Simulation summary

With HSE06, we obtain for KNa₂POS₃ in Cm a shear sound speed (polycrystalline) of 2.351 km s⁻¹ and a Debye temperature from elastic wave velocities of 277.1 K.